Calculated properties

r2SCAN meta-GGA run on cubic Ni₄SrSb₁₂ (Im3̄, cubic) finished: bulk modulus = 77 GPa
r2SCAN meta-GGA run on inverse Heusler AlNiFe₂ finished: bulk modulus = 181 GPa